First-principles data

CH3CHI* on Ru(0001) at an acac precoverage of 2.5 nm⁻², 1.59 nm² cell, acac: acetylacetonate | rev-vdW-DF2 (remark: this method missed its lab check on clean surfaces) | formation energy referenced to gas-phase CH4, HI and H2: 1.20 eV